First-principles data

## Ag2ZnSiS2Te2 (space group C2)
DFT-r2SCAN results
calculated E_gap: 0.20 eV